Crystal & Space group & Theory & Result \\
\hline
Mo1 Nb7 Ti4 & No. 139 & r²SCAN & density of states within about 0.4 eV of the Fermi level 1.519 states/eV per atom \\
B2 Ti2 V1 & No. 127 & PBEsol & theoretical band gap 0.00 eV \\